First-principles data

| Formula | Symmetry | System | Theory | Remark | Result | experimental value |
|---|---|---|---|---|---|---|
| lakargiite (ZrCaO3) | - | 12 GPa | GW (G₀W₀@HSE06) | - | theoretical lowest direct bandgap 6.492 eV | - |
| Cr2Ir3Zn | P4/mmm | - | MACE-MPA-0 (machine-learned potential) | - | bulk modulus 253 GPa | - |
| Cu3In2Sn3 | R-3m | - | HISS | doubtful: it relaxed to a cell whose proportions differ from the given one's by over 8% | lowest optical phonon frequency at Γ (imaginary shown as negative) -60.51 1/cm | - |
| Fe2CaSi2 | I4/mmm | ε = -3% along [001], all other strain components zero | r2SCAN | - | net spin moment 0.79 Bohr magnetons per atom | - |
| Al3Ag4MgCa2 | P-4m2 | - | LDA | - | D(E) averaged from about 0.2 eV below to about 0.2 eV above E_F 0.472 states/eV per atom | - |
| GaIn6P2Sb5 | R3m | 6 GPa | PBEsol | - | V/N 28.2 Å³/atom | - |
| IrNa2F6 | P-31m | 5 GPa | HSE06 | - | maximum spin magnetic moment on a single atom 0.626 Bohr magnetons | - |
| Ga2In2Te3S | Cmcm | - | PBEsol | - | formation energy -0.32 eV per atom | - |
| Cu7Fe | Fm-3m | - | PBEsol | not the ground state | bulk modulus 166 GPa | - |
| Pt2Hf | I4/mmm | - | SevenNet-0 (machine-learned potential) | - | formation energy -1.12 eV per atom | - |
| Al2IrMn2B2 | Cmmm | - | PBEsol | - | D(E) averaged from about 0.2 eV below to about 0.2 eV above E_F 0.502 states/eV per atom; spin polarisation near the Fermi level 44.23 %; maximum spin magnetic moment on a single atom 0.508 Bohr magnetons | - |
| BaCaMn4As4 | Pm | -1% biaxial strain in the (001) plane | PBEsol+DMFT | - | largest long-lived d-shell local moment in the paramagnetic state 2.976 Bohr magnetons; largest instantaneous d-electron local moment 3.282 Bohr magnetons | - |
| SnCoRhCaSi | Imm2 | - | vdW-DF2 | - | V/N 20.0 Å³/atom | - |
| KRbCs4As2 | P-62m | - | r2SCAN | - | formation energy -0.44 eV per atom | - |
| TeAsI | P21/m | under biaxial strain of -1.2% in the (100) plane | PET-OMat-S+D3(BJ) (machine-learned potential) | - | V/N 31.6 Å³/atom | - |
| Rh2CaO6 | P-31m | - | SevenNet-0 (machine-learned potential) | - | elastic stiffness coefficient c44 30.43 GPa; polycrystalline Poisson's ratio ν (Hill average) 0.359; polycrystalline longitudinal sound velocity 4.957 km/s; speed of sound (shear waves, polycrystal) 2.322 km/s; elastic-constant Debye temperature T_D 330.6 K | - |
| Lu2SSe2 | Immm | +1% [001] uniaxial strain | SCAN | - | theoretical lowest direct bandgap 1.795 eV | - |
| KTaO3 | Pm-3m | - | B3LYP | - | bulk modulus 201 GPa | bulk modulus 235 GPa (cubic perovskite, adiabatic) |
| Zn2ScPN4 | I-4 | - | RS-DDH | - | theoretical VBM–CBM gap 3.52 eV | - |
| La3TiAl2O9 | P-3m1 | at 3 GPa | r2SCAN | - | V/N 11.2 Å³/atom | - |
| Cu5AgNi2 | Pmm2 | -3% [100] uniaxial strain | PBEsol | - | D(E) averaged from about 0.2 eV below to about 0.2 eV above E_F 0.508 states/eV per atom; E(ε) − E(0) 6.171 meV per atom; uniaxial stress (tension positive) -5.931 GPa | - |
| CrAu3 | Pm-3m | -1% biaxial strain in the (001) plane | LDA | - | net spin moment 1.10 Bohr magnetons per atom | - |
| BiSrSbB2O7 | R3 | - | PBEsol | - | V/N 13.2 Å³/atom | - |
| Ge3PbC6 | R3m | - | r2SCAN+rVV10 | - | formation energy 0.86 eV per atom | - |
| LiK2F6 | P-62m | - | PBEsol | - | V/N 13.9 Å³/atom | - |
| Ta2Y3N5O2 | I4/mmm | 15 GPa | r2SCAN | - | V/N 12.5 Å³/atom | - |
| Al5PSb4 | I-4 | at 4.5 GPa | SCAN | - | V/N 25.6 Å³/atom | - |
| HgCaGe | P4/nmm | - | r2SCAN | doubtful: two programs disagree under PBEsol | refractive index at 589 nm 4.728 | - |
| Ce2GeBr2 | P-3m1 | - | r2SCAN+D3(BJ) | - | theoretical VBM–CBM gap 0.00 eV | - |
| Sr2GeO2S2 | C2/m | - | PBEsol | doubtful | electron band mass 0.66 mₑ | - |
| UGeO4 | I41/amd | - | SevenNet-l3i5 (machine-learned potential) | - | elastic stiffness coefficient c44 51.74 GPa; polycrystalline Poisson's ratio ν (Hill average) 0.345; polycrystalline longitudinal sound velocity 5.406 km/s; speed of sound (shear waves, polycrystal) 2.632 km/s; elastic-constant Debye temperature T_D 365.9 K | - |
| Rh3Li2NaS6 | R-3 | - | HSE06 | doubtful | electron band mass 0.56 mₑ | - |